Si(001)-(2×1):H surface, apart from the reacting sites, reaction Si3H8(g) → SiH(SiH3)2* + H* (dissociative adsorption) at the two atoms of one dimer (bare Si and bare Si), A = 2.36 nm² per surface cell by HSE06-D3(BJ)//r2SCAN+rVV10 with a ωB97M-V cluster correction (remark: not checked against measurements) → adsorption energy before reaction (negative if bound) -0.77 eV, reaction energy (from the separated reactants to the product) -2.81 eV